First-principles data

With r2SCAN+rVV10, we obtain for polar orthorhombic (Pca21) Hf0.5Zr0.5O2 with La on 6.25% of the cation sites and compensating vacancies on 1.56% of the O sites ((001) film at +2% biaxial strain, one quasi-random Hf15Zr15La2O63 cell, uniform polarization reversal with oxygen crossing the cation planes, through Pbcm) a cell volume per cation at the saddle point of 34.15 Å3 and a calculated Eg (at the transition state) of 3.7 eV.
With DFT-r2SCAN, we obtain for the silicon self-interstitial in 4H-SiC (4H, q = +2, point group C3v) an interatomic distance d_Si–C from the defect Si, averaged over 3 adjacent C atoms of 1.856 Å and a net spin magnetic moment of 0 μ_B.
Calculations on the self-trapped-hole peroxide state (q = +2) in a-In-Ga-Zn-O with In:Ga:Zn = 2:1:2 (in a few-Å radius around an O site at the VB edge, original nearest neighbors Zn 1.85 Å, Zn 1.90 Å, In 2.11 Å) with DD-PBE0 (remark: a learned potential made the glass; not checked against measurements, and a related check on crystals missed; one site in one model) yield a (0/+2) charge transition level below the CBM of 1.59 eV and a (0/+2) charge transition level above the VBM of 1.63 eV.
With PBE0-D3(BJ)/SMD//B3LYP-D4, we obtain for the aqueous-phase hydrolysis of the In-N linkage by water in the In(OH)₂(H₂O)-NHIn(OH)₂(H₂O) cluster representing InN (3 extra explicit H2O, pure water, hydrolysis reaction) (remark: this method missed its lab check; the metal has fewer neighbors than in many solids, so may react far more easily than its film; the metal may hold too few waters; ωB97M-V's barriers on metals are below measured ones; forms with a further bridge, which can be much lower, were left out) a Gibbs free energy of activation ΔG‡ at 25 °C for the greatest climb from the reactants or any previously reached minimum of 56.8 kJ/mol and a log10(k_Eyring/s⁻¹) per bond at 25 °C in pure water of 2.8.
Calculations on a Zn atom (bonded to 4 O at 1.95 to 2.07 Å) in amorphous In-Ga-Zn-O (In:Ga:Zn = 1:3:6) (non-defective cell, melt-quench realization 3) with DFT-r2SCAN (remark: such values missed their lab check; a learned potential made the glass) yield a ⁶⁷Zn quadrupolar coupling constant C_Q of 27.7 MHz and a quadrupolar asymmetry parameter ηQ of 0.39.
Calculations on the W-decorated bcc Mo Σ11(113)[11̄0] symmetric tilt GB (on Mo sites, solute coverage 3.04 atoms/nm²) with LAK + Landauer transport (remark: the same calculation in r2SCAN missed its lab check on pure metals' clean boundaries; the solute hardly binds there; the solute's site lies off the boundary plane; may not be converged) yield an impurity-induced excess boundary resistance (resistance × area) of 0.020 fΩ m², an ASR (area-specific resistance) of 0.930 fΩ m², a mean electron reflection probability of 52.2 % and a Landauer conductance per unit area of 0.5615 ×10¹⁵ S/m².
Calculations on the reaction AsH3(g) → AsH2* + H* (dissociative adsorption; AsH2 goes to the Si atom and H to the Ge atom) at the two atoms of one dimer (bare Si and bare Ge) on otherwise H-covered Si(001)-2×1 (2.36 nm² cell) with HSE06-D3(BJ)//r2SCAN+rVV10 (remark: r2SCAN+rVV10 missed its lab check on barriers) yield an activation barrier relative to the adsorbed state of 0.64 eV, a transition-state energy relative to the separated reactants of -0.43 eV and a barrier for the reverse reaction of 1.93 eV.
Calculations on the reaction Hacac → acac* + H* (by O-H scission; Hacac = acetylacetone (enol)) on non-crystalline HfO₂ with 6.7 surface OH groups per square nanometer (1.19 nm² surface unit cell, gas-phase pressure of 10 Pa) with transition-state theory on r2SCAN+rVV10 (remark: this method missed its lab check on sticking probabilities; one patch of a glass that a learned potential made; the product can fall back, so it assumes a further step that takes 1 s; with estimated vibrations) yield a common logarithm of the net per-site reaction rate in s⁻¹ at 150 °C, competition from other reactions ignored of -0.9, a common logarithm of the net per-site reaction rate in s⁻¹ at 250 °C, competition from other reactions ignored of -2.1, a common logarithm of the net per-site reaction rate in s⁻¹ at 350 °C, competition from other reactions ignored of -4.0 and a common logarithm of the net per-site reaction rate in s⁻¹ at 450 °C, competition from other reactions ignored of -5.4.
With harmonic transition-state theory on rev-vdW-DF2, we obtain for the reaction Al(C2H5)3* → Al(C2H5)2* + C2H5* on Al-terminated RuAl(100) precovered with 4.7 C2H5 per nm² (1.07 nm² of surface per periodic cell) (remark: this method missed its lab check on clean surfaces' barriers; the barrier may be too high, as the path starts above the reactants' lowest state; the layer rearranges into a higher form than its reference, and a lower one may exist; may be too fast, as any rise to the separated fragments isn't counted) a log10 kf(200 °C) in s⁻¹ of -7.4, a log10 kf(300 °C) in s⁻¹ of -4.5, a log10 kf(400 °C) in s⁻¹ of -2.4 and a log₁₀ of the reaction probability per gas-surface collision at 300 °C, without blocking by the layer of -16.9.
With a collision-limit estimate on ωB97M(2)//PBE0-D3(BJ), we obtain for the gas-phase reaction CrCp(CO)2(NO) → CrCp(CO)2 + NO (remark: not checked against measurements; far from the other functionals) a log10 of an upper bound on the high-pressure rate constant in s⁻¹ at 200 °C of -25.3, a log10 of an upper bound on the high-pressure rate constant in s⁻¹ at 300 °C of -17.5 and a log10 of an upper bound on the high-pressure rate constant in s⁻¹ at 400 °C of -12.0.
With r2SCAN ΔSCF on r2SCAN+rVV10 geometries, we obtain for a C atom (bonded to H and 2 N; C-N 1.32 to 1.34 Å) of intact adsorbed 1,2,4-triazole on Ru(0001) with 1 ML of H in fcc sites (coverage = 0.99/nm2) (remark: its lab check passed, but had no case like this; a charge-transfer final state, so the main line may lie higher) a C 1s BE (vs. EF, one-point calibration to experiment) of 286.40 eV.
Calculations on SiH₃OCH(CH₂N(CH₃)₂)(CH₃) on Cu(111) with rev-vdW-DF2 (remark: this method missed its lab check on binding energies; some starts fell apart, so it may be short-lived) yield a ΔG of adsorption at 200 °C and a pressure of 10 Pa, harmonic adsorbate model of 0.61 eV, a ΔG of adsorption at 300 °C and a pressure of 10 Pa, harmonic adsorbate model of 0.86 eV and a ΔG of adsorption at 400 °C and a pressure of 10 Pa, harmonic adsorbate model of 1.10 eV.